{"formula": "VCr2Mn intermetallic", "sg": "No. 71", "xc": "r²SCAN", "reflectance (λ = 450 nm) [%]": 53, "reflectance (λ = 550 nm) [%]": 54, "reflectance (λ = 633 nm) [%]": 55, "reflectance (λ = 650 nm) [%]": 55}
{"formula": "Ni9GaAl2 intermetallic", "sg": "No. 123", "xc": "r²SCAN", "reflectance (λ = 450 nm) [%]": 61, "reflectance (λ = 550 nm) [%]": 66, "reflectance (λ = 633 nm) [%]": 68, "reflectance (λ = 650 nm) [%]": 68}
{"formula": "indium germanide In4Ge", "sg": "No. 12", "xc": "r²SCAN", "reflectance (λ = 450 nm) [%]": 85, "reflectance (λ = 550 nm) [%]": 83, "reflectance (λ = 633 nm) [%]": 83, "reflectance (λ = 650 nm) [%]": 82}
{"formula": "SrCaGa2Sn2 intermetallic", "sg": "No. 194", "xc": "r²SCAN", "reflectance (λ = 450 nm) [%]": 54, "reflectance (λ = 550 nm) [%]": 52, "reflectance (λ = 633 nm) [%]": 51, "reflectance (λ = 650 nm) [%]": 51}
{"formula": "TiPdPt intermetallic", "sg": "No. 62", "xc": "r²SCAN", "reflectance (λ = 450 nm) [%]": 52, "reflectance (λ = 550 nm) [%]": 54, "reflectance (λ = 633 nm) [%]": 54, "reflectance (λ = 650 nm) [%]": 54}
{"formula": "La2CuZn5", "sg": "Cmcm", "xc": "r²SCAN", "reflectance (λ = 450 nm) [%]": 57, "reflectance (λ = 550 nm) [%]": 59, "reflectance (λ = 633 nm) [%]": 60, "reflectance (λ = 650 nm) [%]": 61}
{"formula": "cobalt iridium antimonide CoIrSb2", "sg": "No. 164", "xc": "r²SCAN", "reflectance (λ = 450 nm) [%]": 40, "reflectance (λ = 550 nm) [%]": 48, "reflectance (λ = 633 nm) [%]": 52, "reflectance (λ = 650 nm) [%]": 53}
{"formula": "SrRh2SiAs", "sg": "No. 107", "xc": "r²SCAN", "reflectance (λ = 450 nm) [%]": 44, "reflectance (λ = 550 nm) [%]": 45, "reflectance (λ = 633 nm) [%]": 50, "reflectance (λ = 650 nm) [%]": 51}
{"formula": "yttrium copper oxide YCuO3", "sg": "No. 185", "xc": "r²SCAN", "reflectance (λ = 450 nm) [%]": 11, "reflectance (λ = 550 nm) [%]": 33, "reflectance (λ = 633 nm) [%]": 35, "reflectance (λ = 650 nm) [%]": 36}
{"formula": "Hf3In4 intermetallic", "sg": "No. 127", "xc": "r²SCAN", "reflectance (λ = 450 nm) [%]": 57, "reflectance (λ = 550 nm) [%]": 60, "reflectance (λ = 633 nm) [%]": 54, "reflectance (λ = 650 nm) [%]": 54}
{"formula": "yttrium rhodium zinc germanide YRhZnGe2", "sg": "No. 119", "xc": "r²SCAN", "reflectance (λ = 450 nm) [%]": 45, "reflectance (λ = 550 nm) [%]": 48, "reflectance (λ = 633 nm) [%]": 54, "reflectance (λ = 650 nm) [%]": 55}
{"formula": "LaNi3Zn9 intermetallic", "sg": "No. 12", "xc": "r²SCAN", "reflectance (λ = 450 nm) [%]": 59, "reflectance (λ = 550 nm) [%]": 57, "reflectance (λ = 633 nm) [%]": 57, "reflectance (λ = 650 nm) [%]": 58}